Task: estimate the r²SCAN result for monoclinic barium strontium bismuth oxide (BaSrBi₄O₁₂) (C2/m) (under biaxial strain of +0.8% in the (001) plane).
Answer: V/N 17.0 Å³ per atom